Computed values

Q: What does r²SCAN give for the (110) surface of Zr2TiAl (Fm-3m) (7.2 Å film)?
A: The mean NN distance is 2.913 Å, the slab thickness between the outermost nuclei is 4.825 Å and the shortest interatomic distance is 2.865 Å.

Task: estimate the HSE result for Fe at the Cu position (site 1 of 2) in luzonite AsCu3S4 (1 in 12).
Answer: average DOS within approximately ±0.4 eV of the Fermi level 0.139 states/eV per atom, spin polarization ratio near the Fermi energy -6.52 %, total spin moment per cell 3.728 μB and largest local magnetic moment (spin contribution) 3.440 μB

Q: What does HSE give for CoCuPtTi (P2_1/m)?
A: The cell volume per atom is 13 Å^3/atom.

Q: What does HSE give for B substituting for Te in Hf3Te2 (I4/mmm) (10% B)?
A: The average DOS within approximately ±0.4 eV of the Fermi level is 0.368 states/eV per atom.

Task: estimate the GGA-PBEsol result for a film with its surfaces parallel to the (001) planes of Cr2O6Te (about 9 Å thick).
Answer: calculated band gap 0.6 eV

Q: What does r²SCAN give for Pb substituting for Mn in CsMnTe2 (P-1) (1 in 8)?
A: The unit-cell parameter a is 4.017 Å, the cell parameter along the b axis is 7.446 Å, the cell length c is 10.75 Å, the mean dopant–neighbour distance over the 5 closest atoms is 3.044 Å and the volumetric strain based on volume per atom is 3.025 %.

Q: What does r2SCAN0 give for a neutral missing Co atom in CoF5Mg (C2/c) (28-atom cell) (remark: not the ground state)?
A: The calculated energy gap between occupied and unoccupied states is 0.372 eV, the total spin moment per cell is 15 μB and the largest local magnetic moment (spin contribution) is 3.510 μB.

Task: estimate the GGA-PBEsol result for CuGaIrZn(100) surface (I-4m2) (7.6 Å film).
Answer: specific surface energy 1.7 J/m^2

Task: estimate the r²SCAN result for Cr2N5Zr3(100) surface (C2/m) (8.8 Å film).
Answer: net spin moment 0.7 μB/atom

Task: estimate the r²SCAN result for the (010) surface of Sc2Ni2Zn (Immm) (7.7 Å film).
Answer: specific surface energy 1.9 J/m^2

Task: estimate the GGA-PBEsol result for CaCo2PSi (I4mm).
Answer: lowest zone-center optical phonon frequency (negative if imaginary) 214.0 1/cm

Q: What does optB88-vdW give for a film with its surfaces parallel to the (100) planes of Ge2LaPtRh (about 8 Å thick (on the ordered crystal's own axes))?
A: The work function φ is 4.1 eV.